First-principles data

Al3NPAs (#156)
functional: PET-OMat-S (machine-learned potential)
bulk modulus: 88 GPa

SrCuMnAs2 (#119)
functional: optB88-vdW
magnetic moment: 0.77 μB per atom

WMoP2As2 (#8), ε_[001] = -1%, uniaxial
functional: TPSS
density of states within about 0.2 eV of the Fermi level: 0.181 states/eV per atom

Zr4C3N (#221)
functional: DFT (PBEsol)
density of states within about 0.2 eV of the Fermi level: 0.198 states/eV per atom